Computed values

Formula  Symmetry  Theory  Result
SrFePt  Imma  PBE  DOS within ~0.2 eV of EF 0.758 states/eV per atom; spin polarization near the Fermi level -49.08 %; largest atomic spin magnetic moment 2.655 μB
B2 RuAl  Pm-3m  PBEsol  DOS within ~0.2 eV of EF 0.779 states/eV per atom